Computed values

| Compound | Space group | System | Method | Remark | Result |
|---|---|---|---|---|---|
| bare copper(111) | - | reaction Hf(OtBu)4 → C16H35HfO4* + H* (by C-H scission; Hf(OtBu)4 = tetrakis(tert-butoxo)hafnium) at a full inhibitor layer of aniline (bound by aniline → C6H6N* + ½ H2; 5.4 per nm²), 1.48 nm² supercell | r2SCAN+rVV10 | not checked against measurements; a surface atom is drawn up, over an unknown barrier; from a constrained structure, not a true saddle | apparent activation energy relative to the separated reactants 2.98 eV; Ea from the adsorbed state 3.70 eV; transition-state destabilization by the inhibitor (positive if raised), inhibited minus uninhibited surface at their respective best sites 3.32 eV |
| gas-phase reaction cod → cyclo[CH2CHCHCH2CHCHCHCH] + H2 | - | cod: 1,5-cyclooctadiene | transition-state theory on r2SCAN-D4//PBE0-D3(BJ) with Lindemann falloff | the same calculation in ωB97M-V missed its lab check on main-group rates | log10 k (s⁻¹) at 300 °C in 100 Pa N₂ -10.1 |
| reduced-density amorphous InGaZnO₄ (ρ = 5.53 g cm⁻³) | - | Zn atom (bonded to 4 O; 3.24 Å from the defect) at an O vacancy holding one H (charge -1; as H on metal; the missing O was bonded to 3 In and 1 Ga; nearest metals Zn at 1.4 Å, In at 1.8 Å, In at 2.3 Å, Ga at 3.0 Å and Ga at 3.5 Å) | r2SCAN meta-GGA | such values missed their lab check; a learned potential made the glass; metals trap two of the electrons, and in HSE06 such forms are almost never as stable as charge +1; includes a lasting rearrangement of the glass | ⁶⁷Zn quadrupole coupling C_Q (eQV_zz/h) -22.0 MHz; EFG asymmetry parameter η 0.27 |
| In-Bi compound In₅Bi₃ | I4/mcm | after r2SCAN structural relaxation | HSE06 + Boltzmann transport with a constant mean free path | the same calculation in r2SCAN missed its lab check; without dispersion, so weakly bound layers or chains may lie too far apart; a component's sign depends on the scattering that is assumed; may not be converged | ordinary Hall coefficient for B ∥ a and ωcτ ≪ 1 at 295 K (RH < 0 for electrons) -4.04 ×10⁻¹⁰ m³/C; low-field ordinary Hall coeff. (295 K, B ∥ c, n-type negative) -1.03 ×10⁻¹⁰ m³/C; 295 K ordinary Hall coeff. (low field, avg. over directions, − for electrons, + for holes) -3.04 ×10⁻¹⁰ m³/C |